DFT results

non-SCC DFTB (tight binding) gives O2Si [No. 141] an energy relative to the P6222 structure of 309.4 meV/atom.
MACE-MPA-0+D3(BJ) (machine-learned potential) predicts that rutile GeO2 [P42/mnm] has an energy relative to the P6222 structure of -139.9 meV/atom.